Simulation summary

We ran PET-OMAD-S (machine-learned potential) on PtRb2S2 (Immm) (-3% (001) biaxial strain) and found that its energy relative to the unstrained cell is 15.09 meV/atom and its mean in-plane stress, positive in tension is -3.222 GPa. We ran r²SCAN on Ge5Si (P-3m1) (-1% biaxial strain in the (0001) plane) and found that its energy relative to the unstrained cell is 3.132 meV/atom and its mean in-plane stress, positive in tension is -2.104 GPa. When CdZn2In2O6 (R3m) (+1.6% biaxial strain in the (11-20) plane, other dimensions held) is calculated with SevenNet-l3i5 (machine-learned potential), the energy relative to the unstrained cell is 5.848 meV/atom and the mean in-plane stress, positive in tension is 4.037 GPa. We ran GGA-PBEsol on SiO2 (C2221) (-2% biaxial strain in the (001) plane) and found that its energy relative to the unstrained cell is 2.632 meV/atom and its mean in-plane stress, positive in tension is -1.653 GPa.